Calculated properties

amorphous SiO2 with 4.1 OH per nm², band of the Si-O stretch of OH bonded to Si (mixed with the motion of the slab's own bonds; Si-O stretch of O bonded to Hf and Si; one mode per cell) at the reacting site before the step O-H* + (O)2HfCl2* → (O)3HfCl* + HCl (earlier: HfCl4 binds at O-H and loses Cl as HCl, then the grafted group loses Cl as HCl to another O-H), 1.5 nm² cell by PBEsol (remark: not checked against measurements; one small patch, and a learned potential made the glass; rough, from few k-points) -> infrared intensity (per cell, summed over both in-plane directions) 600 km/mol
otherwise H-covered Si(110), band of the Si-H stretch of SiH bonded to three Si (one mode per cell) at the reacting site before the step SiH2Cl2(g) → SiHCl2* + H* (at two bonded surface atoms (bare Ge and bare Ge)), 1.3 nm² cell by r2SCAN+rVV10 (remark: not checked against measurements; this method's intensities are noisy on Si and Ge, and weak ones by twofold or more) -> infrared intensity (per cell, field normal to the surface) 13 km/mol
β-Si₃N₄(0001) covered with NH₂ (6.0 nm⁻²) and NH (6.0 nm⁻²), band of the antisymmetric N-H stretch of weakly hydrogen-bonded NH2 bonded to Si (one mode per cell) at the reacting site before the step N-H* + SiH2I2 → N-SiH2I* + HI, 1.5 nm² cell by PBEsol (remark: not checked against measurements) -> infrared intensity (per cell, field normal to the surface) 7.8 km/mol